Calculated properties

DFT (LDA) predicts that B19 TiPd [Pmma] has a DOS within ~0.2 eV of EF of 1.230 states/eV per atom and a mean Fermi velocity ⟨vF⟩ of 2.802 10⁵ m/s.